Calculations on a surface Cu atom (bonded to H and 9 Cu; level with the adsorbate-free surface's top heavy atom; one of 3 alike) beside reacted SiH3(OH) (split into H3OSi (on Cu) and H (on Cu)) on pristine Cu(111) (coverage 1.14 per nm²) with r2SCAN on r2SCAN+rVV10 geometries (remark: other products may be lower) yield a net Bader charge of the copper atom in the ground state of 0.08 e, a Cu Bader charge (core-hole state, incl. hole charge) of 0.57 e and a difference between the highest and lowest initial-state Cu 2p3/2 shifts of like atoms of 0.06 eV. With r2SCAN on r2SCAN+rVV10 geometries, we obtain for a Cu atom (in C8H17Cu2N2; bonded to N and Cu, and to O of the surface; one of 2 alike) of the adsorbed product of the step O-H* + [Cu(iPr-amd)]2 → O-Cu2(iPr-amd)* + HiPr-amd (iPr-amd = N,N'-diisopropylacetamidinato) on hydroxylated α-Al2O3(0001), with 15.3 bridging OH per nm² (coverage 0.73 per nm²) (remark: the product may have lower forms) a net Bader charge of the copper atom in the ground state of 0.56 e, a Cu Bader charge (core-hole state, incl. hole charge) of 1.20 e, a Bader electron gain ΔN of the adsorbate in response to core ionization (overestimates the transferred charge) of 0.17 and a difference between the highest and lowest initial-state Cu 2p3/2 shifts of like atoms of 0.18 eV. With r2SCAN (VASP), we obtain for interstitial Cu at the (3,1) single Shockley stacking fault on the (0001) plane of silicon carbide in P63mc, #186 (4H polytype, Zhdanov numbers counted towards the Si face, charge +1) a q_Bader(Cu) at the lowest-energy site near the fault centre of 0.3 e and a shortest Cu–C distance at the lowest-energy site near the fault centre of 1.963 Å. With DFT-r2SCAN, we obtain for a complex of an Al atom occupying a Hf lattice site and the Cu interstitial in monoclinic hafnia (charge 0, atom: Cu with 5 O at 1.99 to 2.21 Å, 1 Al at 2.42 Å and 2 Hf at 2.80 to 2.82 Å, part of the defect) a net Bader charge on Cu in the ground state of 0.64 e. With r2SCAN on r2SCAN+rVV10 geometries, we obtain for a surface Cu atom (bonded to 2 O, and to Si of the adsorbate; 0.3 Å below the adsorbate-free surface's top heavy atom) beside reacted Si2H6 (split into SiH3 (on Cu and O) and SiH3 (on Cu)) on bare Cu2O(111) (coverage 0.81 per nm²) (remark: another termination may be more stable; the surface is metastable, as it has a lower form; includes a rearrangement of the slab; other products may be lower) a net Bader charge of the copper atom in the ground state of 0.46 e and a Cu Bader charge (core-hole state, incl. hole charge) of 1.00 e.